1. the reaction SiHI* → SiH* + I* on Ni-terminated δ-Ni2Si(100) (axes b < a < c): harmonic transition-state theory on RPBE//rev-vdW-DF2 log10 of the forward rate constant in s⁻¹ at 200 °C 8.2, log10 of the forward rate constant in s⁻¹ at 300 °C 8.9, log10 of the forward rate constant in s⁻¹ at 400 °C 9.4, lg(k_rev/s⁻¹) at 300 °C, site-normalised, unit coverages 5.4
2. gaseous Ru(NH3), name: ammineruthenium: ωB97X-D3(BJ) (remark: a ground state's spin is unsure) r(Ru-N) 2.398 angstrom
3. SiCl4 adsorbed on the Si-terminated (112) surface of tetragonal WSi2: rev-vdW-DF2 length of the longest Cl-Si bond within the adsorbed species 2.04 angstrom
4. half-OH, half-H terminated Si(100)-(2×1) surface (one of each per dimer, every OH on the same side of the row) with Cl in place of 1.7 OH per nm², removal of one surface atom as SiCl2(g), 1.18 nm² surface cell: r2SCAN+rVV10 (remark: not checked against measurements; an upper bound) minimum removal energy over the sites sampled, any ligands coming from the surface 6.06 eV
5. gaseous HfF2⁻, anion of: hafnium difluoride: ωB97M-V//ωB97X-D3(BJ) GS spin multiplicity 2
6. gaseous SiCl2(OH), name: dichloro(hydroxo)silicon: ωB97X-D3(BJ) shortest Si–Cl bond length (central atom to ligand) 2.040 angstrom, longest center-to-ligand Si–Cl distance 2.057 angstrom, r(Si-O) 1.637 angstrom, angle Cl-Si-Cl 110 deg, smallest Cl–Si–O valence angle 106 deg, widest Cl–Si–O angle 110 deg
7. clean AlN(10-10) surface, C atom (bonded to 2 O and C, and to N of the surface) of intact adsorbed acetic acid, surface concentration Γ = 1.08 nm⁻²: HSE06 ΔSCF on r2SCAN+rVV10 geometries (remark: its lab check passed, but had no case like this; at best metastable, as a reacted form is lower) C 1s XPS binding energy referred to the vacuum level of the surface before adsorption and calibrated to a single measured peak 292.72 eV
8. amorphous Si3N4, surface groups: 4.3 NH2/nm² + 4.3 NH/nm², reaction N-[C6H12BO2]* + MoCl5 → N-MoCl4* + [C6H12BO2]Cl at a full inhibitor layer of pinacolborane (bound by HBpin + H* → BC6H12O2* + H2; 1.7 per nm²), 1.16 nm² supercell: r2SCAN+rVV10 (remark: not checked against measurements; its edge-sharing tetrahedra may be unusually reactive; one patch of a glass that a learned potential made; the slab has a lower form) ΔETS (vs. separated reactants) 1.24 eV, surface reaction barrier starting from the adsorbed state 2.17 eV, ΔE_rxn (separated reactants → adsorbed products) -0.32 eV, ΔE, separated reactants → separated products -0.02 eV
9. an N dangling bond (backed by three Ga) near the interface of SiO2 on the polar faces of GaN, 0.9 Å into the GaN from interface 2, the N face, (000-1), of GaN against SiO2, total charge +1, reaction: N-H + H on an anion → bare N + H2: r2SCAN + transition-state theory with a kT/h prefactor (remark: one path at one site in one model; more than one step, with one saddle converged; the reactants have a lower arrangement; a lower spin state wasn't relaxed; not checked against measurements) log₁₀ of the forward reaction rate (s⁻¹) including zero-point energy at 125 °C -48.6, log₁₀ of the forward reaction rate (s⁻¹) including zero-point energy at 400 °C -23.2
10. the reaction CH3CCHC(CH3)O* → CH3CCHCCH3* + O* on Al-terminated θ-CuAl2(001): harmonic transition-state theory on RPBE//rev-vdW-DF2 log10 of the forward rate constant in s⁻¹ at 200 °C 10.3, log10 of the forward rate constant in s⁻¹ at 300 °C 10.8, log10 of the forward rate constant in s⁻¹ at 400 °C 11.2, lg(k_rev/s⁻¹) at 300 °C, site-normalised, unit coverages -0.6
11. clean NiSi(010) (Pnma setting, b the shortest axis), C atom (in CH3Zn; bonded to 3 H and Zn, and to Ni of the surface) of reacted ZnMe2 (split into CH3Zn (on Ni and Si) and CH3 (on Si)), surface concentration Γ = 0.89 nm⁻²: r2SCAN on r2SCAN+rVV10 geometries (remark: the thin slab distorts; the surface is metastable, as it has a lower form; other products may be lower) Bader charge on C in the ground state -0.40 e, final-state Bader charge of C, including the core-hole charge -1.22 e, number of electrons gained by the adsorbate on core-hole formation from Bader analysis, which overestimates the charge transfer 0.64
12. one added water molecule (whole or as two hydroxyls) in amorphous In-Ga-Zn oxide (In:Ga:Zn = 1:4:1), at a site beside a void where it rests at charge 0 as two hydroxyls, with O bonded to Ga at 1.90 Å, Zn at 2.08 Å, In at 2.38 Å, and O bonded to Zn at 1.96 Å, Zn at 2.11 Å, In at 2.28 Å, Fermi level at the conduction band minimum, against water vapour: DD-PBE0 (remark: a learned potential made the glass; not checked against measurements, and a related check on crystals missed; without dispersion; one site in one model; includes a lasting rearrangement of the glass) charged-state formation energy (q = 0) -0.56 eV